Simulation summary

formula, space group, system, method, remark, result
Pb, -, "slab model of the (001) surface, thickness t ≈ 7 Å", r²SCAN, -, density of states N(E) averaged over approximately EF ± 0.2 eV 0.774 states/eV per atom
Ni2Ge, Pnma, "(010) surface, 3.8 Å film", r²SCAN, -, density of states N(E) averaged over approximately EF ± 0.2 eV 1.068 states/eV per atom
Sn2CuPt, -, "slab model of the (10-10) surface, thickness t ≈ 11 Å", GGA-PBEsol, -, density of states N(E) averaged over approximately EF ± 0.2 eV 0.466 states/eV per atom
CoCuGeSi, Pmn21, "(010) surface, 11.3 Å film", DFT-LDA, -, density of states N(E) averaged over approximately EF ± 0.2 eV 0.607 states/eV per atom
VN, -, "slab model of the (11-20) surface, roughly 8 Å in thickness, outermost V sites occupied by W", GGA-PBE, doubtful, density of states N(E) averaged over approximately EF ± 0.2 eV 0.443 states/eV per atom
L12 Ir3Nb(111), -, 9.1 Å slab, PW91, -, density of states N(E) averaged over approximately EF ± 0.2 eV 0.815 states/eV per atom
Ti2FeS4(001), C2/m, 15.0 Å slab, GGA-PBE, doubtful, density of states N(E) averaged over approximately EF ± 0.2 eV 0.576 states/eV per atom
NiTi2, Fm-3m, "(111) surface, 13.3 Å film", GGA-PBEsol, -, density of states N(E) averaged over approximately EF ± 0.2 eV 1.707 states/eV per atom
Co2NiSi6, P-3m1, "(11-20) surface, 3.8 Å film", GGA-PBE, -, density of states N(E) averaged over approximately EF ± 0.2 eV 0.517 states/eV per atom
fluorite-type PtAl2, Fm-3m, -, RPBE, -, density of states N(E) averaged over approximately EF ± 0.2 eV 0.392 states/eV per atom; average vF 9.946 10⁵ m/s
AlCo(10-10), R-3m, 6.2 Å slab, revPBE, -, density of states N(E) averaged over approximately EF ± 0.2 eV 0.954 states/eV per atom; spin polarization near the Fermi level -34.60 %; largest atomic spin magnetic moment 1.098 Bohr magnetons
Ni2CoSi6(001), Immm, 5.7 Å slab, r²SCAN, -, density of states N(E) averaged over approximately EF ± 0.2 eV 0.465 states/eV per atom
Mo2C(010), Pbcn, 6.1 Å slab, GGA-PBE, -, density of states N(E) averaged over approximately EF ± 0.2 eV 0.781 states/eV per atom
Ru2ThGe2(100), I4/mmm, 4.2 Å slab, r2SCAN+D3(BJ)+SOC, -, density of states N(E) averaged over approximately EF ± 0.2 eV 0.755 states/eV per atom
Ru(0001), -, 4.2 Å slab, GGA-PBEsol, -, density of states N(E) averaged over approximately EF ± 0.2 eV 1.339 states/eV per atom
alpha-CrSr2O4(001), I4/mmm, 12.7 Å slab, GGA-PBE, -, density of states N(E) averaged over approximately EF ± 0.2 eV 0.428 states/eV per atom; spin polarization near the Fermi level 99.02 %; largest atomic spin magnetic moment 1.837 Bohr magnetons
VO2, -, "slab model of the (100) surface, roughly 11 Å in thickness, outermost O sites occupied by S", GGA-PBE, -, density of states N(E) averaged over approximately EF ± 0.2 eV 0.480 states/eV per atom; spin polarization near the Fermi level 56.49 %; largest atomic spin magnetic moment 0.867 Bohr magnetons
orthorhombic PdSi(100), -, 8.3 Å slab, GGA-PBE, -, density of states N(E) averaged over approximately EF ± 0.2 eV 0.384 states/eV per atom
Ni2FeMn, I-4m2, -, GGA-PBE, -, density of states N(E) averaged over approximately EF ± 0.2 eV 0.757 states/eV per atom; average vF 2.927 10⁵ m/s; spin polarization near the Fermi level -32.86 %; largest atomic spin magnetic moment 3.255 Bohr magnetons
CdO, Fm-3m, "(001) surface, 11.8 Å film", AM05, doubtful, density of states N(E) averaged over approximately EF ± 0.2 eV 0.054 states/eV per atom
rutile-type WO2(001), -, 6.7 Å slab, r²SCAN, doubtful, density of states N(E) averaged over approximately EF ± 0.2 eV 0.138 states/eV per atom
AgCu6, C2/m, "(001) surface, 11.5 Å film", r²SCAN, -, density of states N(E) averaged over approximately EF ± 0.2 eV 0.265 states/eV per atom
NiPtSi2(100), Pmn21, 14.0 Å slab, r²SCAN, -, density of states N(E) averaged over approximately EF ± 0.2 eV 0.329 states/eV per atom
SnVS4, P2/m, -, DFT-LDA, -, density of states N(E) averaged over approximately EF ± 0.2 eV 0.472 states/eV per atom; spin polarization near the Fermi level 39.26 %; largest atomic spin magnetic moment 0.626 Bohr magnetons